DFT results

Calculations on V in Im-3m (in tension along [111], other stresses relaxed) with r2SCAN meta-GGA yield an E (small strain) of 39 GPa.